Calculated properties

Within DFT-PBEsol, diffusion of the pair of substitutional Cu and a vacancy on Ni sites along the (011) twin boundary in MnP-type NiSi (remark: not checked against measurements) is found to have an E_segr vs the same defect in bulk NiSi (<0 = bound) of -0.49 eV.